First-principles data

formula; symmetry; case; theory; remark; result
bixbyite La2O3; -; Al_La center, 24d site, 6-fold O coordination, mean distance 2.45 Å; r²SCAN; -; "number of unpaired electrons per defect of charge +2 0.0; number of unpaired electrons per defect of charge 0 0.0; number of unpaired electrons per defect of charge -1 1; number of unpaired electrons per defect of charge -2 0.0; Al local moment for q = -1 (PAW sphere) 0.00 μB"
wurtzite-type GaN with magnesium substituted on 37.5% and tungsten on 12.5% of the cation sites; -; stress-free, one Ga24Mg18W6N48 SQS, most favourable unconstrained ferroelectric reversal path identified in a cell of 48 f.u.; r²SCAN+rVV10; not checked against measurements; ferroelectric switching barrier 61.8 meV per formula unit
polar orthorhombic (Pca21) HfO2 with Y on 6.25% of the cation sites and compensating vacancies on 1.56% of the O sites; -; clamped to the polar phase's (111) plane at -2% biaxial strain, in its own lowest orientation, one quasi-random Hf30Y2O63 cell; HSE06 on r²SCAN+rVV10 geometries; not checked against measurements; theoretical bandgap (counting any defect levels) 4.9 eV
a-As2Se3; -; one HF molecule, at the bottleneck of one simulation cell, centered 2.19 Å from the nearest atom of the unperturbed glass, shortest guest–host contact H···Se 2.60 Å; transition-state theory on r²SCAN+rVV10; "not checked against measurements; a learned potential made the glass; the gas only turns or shifts at the saddle; a lower path may be missing; uncertain by an order of magnitude or more; a real film may be far more permeable"; "log10 P at 200 °C for that cell (dilute-gas permeability P in mol/(m·s·Pa)) -14.9; log10 P at 400 °C for that cell (dilute-gas permeability P in mol/(m·s·Pa)) -14.6"
SiH3N(CH3)2* → SiH2N(CH3)2* + H* on the Si-terminated CoSi2(111) surface with 3.6 CO/nm² preadsorbed; -; lateral cell area: 1.12 nm²; harmonic transition-state theory on optB88-vdW//rev-vdW-DF2; "the same calculation in rev-vdW-DF2 missed its lab check on clean surfaces' barriers; any barrier to entering the layer is left out; may be too fast, as any rise to the separated fragments isn't counted"; log₁₀ of the reaction probability per gas-surface collision at 300 °C, without blocking by the layer -3.2
clean Ta(110); -; reaction InMe3 → InMe2* + Me* (dissociative adsorption), lateral cell area of 1.23 nm²; RPBE//r²SCAN+rVV10; r2SCAN+rVV10 missed its lab check on barriers; "ΔE‡ (from the adsorbed state) 0.01 eV; E_TS − E(separated reactants) -0.91 eV; barrier for the reverse reaction 0.90 eV"
ZnSe; -; (H_i + V_Se) complex, lowest formation energy configuration for each q; HSE06; not checked against measurements; "formation enthalpy change ΔH_f of the defect (q = -1, E_F = E_VBM) at -1.5% hydrostatic volumetric strain -108 meV; formation enthalpy change ΔH_f of the defect (q = -1, E_F = E_VBM) at +1.5% hydrostatic volumetric strain 90 meV; strain-induced change in formation energy of the defect in charge state -1 with the Fermi level at the valence band maximum, most favourable orientation, (001) biaxial strain of -2% -408 meV; strain-induced change in formation energy of the defect in charge state -1 with the Fermi level at the valence band maximum, most favourable orientation, (001) biaxial strain of +2% -93 meV; change in defect formation energy at -1% strain under uniaxial stress along [110] for charge state -1, most favorable orientation, Fermi level at the VBM -129 meV; change in defect formation energy at +1% strain under uniaxial stress along [110] for charge state -1, most favorable orientation, Fermi level at the VBM -29 meV"
amorphous In-Ga-Zn-O (In:Ga:Zn = 1:3:2); -; O atom (bonded to 2 Ga and 2 Zn at 1.83 to 2.24 Å), pristine structure from quench run 8; HSE06 on r²SCAN geometries; "such values missed their lab check; a learned potential made the glass"; C_Q(¹⁷O) 2.80 MHz
intermediate in the aqueous oxidation of the Si-Si bond of SiH(OH)-Si on an edge of a ten-atom cage cut from silicon and capped with H, as on a (100) face (a cluster model of silicon) by H2O2 with F⁻; -; "3 further explicit waters, etchant at 1 mol/L, its parts already together, multistep oxidation; at this point: adduct"; B3LYP-D4/C-PCM; -; interatomic distance r(Si-Si) for the bond to the departing group 2.386 Å
amorphous HfO2 film on amorphous Al2O3; -; "O atom (bonded to 2 Al at 1.73 to 2.11 Å and 1 Hf at 2.00 Å; 3.4 Å from the defect's centre; 0.5 Å into the amorphous Al2O3 from the interface) at interstitial H (charge +1; 1.9 Å into the amorphous Al2O3 from the interface) in a stack"; HSE06 ΔSCF; "atoms' shifts narrowly missed their lab check; one small model of the interface"; oxygen 1s binding energy minus its average over the interior of the amorphous Al2O3 lacking the defect 0.31 eV
SiC; P63mc; W on Si's site at the C core of the Frank partial of vacancy type, 4H polytype, Burgers vector 1/4[0001], line along ⟨11-20⟩, fault plane (0001), lowest core structure found, one defect per 12.3 Å of line; r²SCAN; this method missed its lab check in Si; "defect–dislocation binding energy at E_F = E_V + 0.57 eV, positive for attraction 2.00 eV; defect–dislocation binding energy at E_F = E_V + 1.74 eV, positive for attraction 2.47 eV"
reaction AlH3(N(CH3)3)* → AlH2(N(CH3)3)* + H* on Al/Rh-terminated RhAl(110) precovered with 3.0 PF3 per nm²; -; lateral cell area: 1.01 nm²; harmonic transition-state theory on r²SCAN+rVV10//rev-vdW-DF2; "the same calculation in rev-vdW-DF2 missed its lab check on clean surfaces' barriers; may be too fast, as any rise to the separated fragments isn't counted"; "200 °C forward rate constant, log10(k/s⁻¹) 12.9; 300 °C forward rate constant, log10(k/s⁻¹) 12.9; 400 °C forward rate constant, log10(k/s⁻¹) 13.0; log₁₀ of the reaction probability per gas-surface collision at 300 °C, without blocking by the layer 0.0"
gaseous AlMe2(iPr); -; name: isopropyldimethylaluminium; G0W0@ωB97X-D3(BJ)//ωB97X-D3(BJ); not checked against measurements; "binding energy of the occupied level numbered 2 from the HOMO, degenerate sets counted once 10.1 eV; binding energy of the occupied level numbered 3 from the HOMO, degenerate sets counted once 11.9 eV; binding energy of the occupied level numbered 4 from the HOMO, degenerate sets counted once 12.0 eV; binding energy of the occupied level numbered 5 from the HOMO, degenerate sets counted once 12.6 eV; binding energy of the occupied level numbered 6 from the HOMO, degenerate sets counted once 13.5 eV; binding energy of the occupied level numbered 7 from the HOMO, degenerate sets counted once 13.8 eV"
WC-type TaN; -; vacancy-mediated carbon diffusion on the nitrogen sublattice, path: the lowest for long-range travel within one plane; PBEsol; "a rival form or path lies close; a doubtful electronic state; not checked against measurements"; "activation volume for migration (positive when the barrier increases with pressure) 2.0 Å3; rate of change of the diffusion barrier with equibiaxial tensile strain in the (001) plane -183 meV/%; min. dE_m/dε over orientations (uniaxial stress ∥ [100], tensile ε > 0) -131 meV/%; upper limit over orientations of the slope of hopping barrier versus tensile strain, uniaxial loading along [100] 5 meV/%"
monoclinic ZrO2; P21/c, #14; Pt_Zr center, charge -1, spin 1/2, about C1 symmetry, nucleus: O with 1 Pt at 2.12 Å and 3 Zr at 2.16 to 2.31 Å, 2.12 Å from the atom with the most spin; HSE06; this charge is never the stable one; "a_iso(¹⁷O) -7.83 MHz; electron–nuclear dipolar coupling constant T for ¹⁷O (A∥ = A_iso + 2T) -2.41 MHz; quadrupolar coupling constant χ of oxygen-17 -4.02 MHz; electric field gradient asymmetry parameter 0.15; Voronoi atomic spin population ρ 0.011 electrons; s-projected spin magnetization within the atom's PAW sphere 0.001 electrons"
zinc-blende ZnS; -; S_Zn center, charge +2, Cs symmetry, further mode above the host's phonon bands: the 3rd highest of 7 calculated, largest on an S with 4 Zn as neighbours; r²SCAN; "the structure may be metastable in r2SCAN; the ground state's spin is unsure; the defect has a further local mode, which wasn't calculated"; ω_harm 380 cm⁻¹
amorphous In-Ga-Zn oxide (In:Ga:Zn = 1:4:1); -; "O atom (bonded to 3 Ga; 2.46 Å from the defect) at an O vacancy holding one H (charge -1; as H on metal; the missing O was bonded to 1 In and 3 Ga; nearest metals Ga at 1.8 Å, Ga at 2.0 Å, In at 2.5 Å, Ga at 2.5 Å and Ga at 3.1 Å)"; r²SCAN; "not checked against measurements; a learned potential made the glass; metals trap two of the electrons, and in HSE06 such forms are almost never as stable as charge +1; without the cell's charged background, about 0.2 eV higher per unit of positive charge; with the core hole its sign may differ"; "initial-state O 1s core-level binding energy shift relative to the O average in the defect-free film -0.13 eV; ΔE_B(O 1s, initial state) with respect to the same site in the defect-free cell -0.03 eV"
GaAs; -; (Li_i + C_As) complex, charge 0, atom: Ga with 1 C at 2.10 Å, 3 As at 2.48 to 2.59 Å and 1 Li at 2.62 Å, 2.1 Å from the defect; r²SCAN; -; "ground-state partial charge on gallium from Bader analysis 0.76 e; Ga Bader charge variation ΔQ with respect to the perfect lattice 0.09 e"
a-SrTiO3; -; reaction Sr-O + H2 → Sr-H + H-O of one molecule with one Sr-O bond, at one 2.54 Å bond chosen for a low-lying TS, where the attacked Sr has 7 O neighbors and the leaving O has 1 Ti and 3 Sr, at 100°, 104° and 146° to the bond; r²SCAN+rVV10; "not checked against measurements; a learned potential made the glass; other bonds change too; the search is unsure in glasses with a metal"; energy of the pre-reaction complex relative to the gas-phase molecule and the bare glass 0.03 eV
unsupported ultrathin film of alpha-phase Al2O3 (corundum, R-3c) consisting of 7 cation layers parallel to (0001); -; indices on the 4.8×4.8×13.0 Å cell, (2×2) cell, no passivation, 2 Mg_Al and 1 V_O per 78 Å² supercell, dopants in the top cation layer; PBEsol on r²SCAN+rVV10 geometries; not checked against measurements; "solution energy (taking up rock-salt MgO and giving off corundum) 1.023 eV per Mg; vacuum-level offset of the doped film minus that of the undoped film (dopant-side face relative to the opposite face) -1.15 eV"
HfO2; Pca21, #29; (F_O + Al_Hf) complex, charge +1, spin 1/2, on the O site with 3 Hf at a mean 2.10 Å, about C1 symmetry, nucleus: Hf with 7 O at 2.01 to 2.30 Å, 2.3 Å from the atom with the most spin; r²SCAN on HSE06 geometries; "a lower, rearranged state exists; the electron may be partly the host's own; the isotropic part lacks core polarization"; "A_iso(¹⁷⁷Hf) -8.66 MHz; axial part (A∥ − A_iso)/2 of the ¹⁷⁷Hf hyperfine tensor -0.21 MHz"
gaseous TePh2; -; name: diphenyltellurium; G0W0@ωB97X-D3(BJ)//ωB97X-D3(BJ); not checked against measurements; "binding energy of the occupied level numbered 20 from the HOMO, degenerate sets counted once 23.5 eV; binding energy of the occupied level numbered 21 from the HOMO, degenerate sets counted once 23.7 eV; binding energy of the occupied level numbered 22 from the HOMO, degenerate sets counted once 26.3 eV"
CaF2(111); -; reaction Ca* + 2 F* + SiH4(g) → Ca vacancy + CaHF(g) + SiH3F(g) at a top Ca atom (originally bonded to 7 F), 1.52 nm² cell; ωB97M-V//r²SCAN+rVV10; r2SCAN+rVV10 missed its lab check on which materials etch; total reaction energy per atom removed 7.66 eV
bare (100) face of diamond, reconstructed 2×1 with symmetric dimers; -; "C atom (in C4H12NSi; bonded to 3 H and N; one of 2 alike) of reacted SiMe3(NMe2) (split into C4H12NSi (on C) and CH3 (on C)), adsorbate coverage of 0.99 per nm²"; PBEsol ΔSCF on r²SCAN+rVV10 geometries; "not checked against measurements; other products may be lower"; C 1s CLS (reference: C bonded to 3 H and 1 N in gaseous TMSDMA) -0.17 eV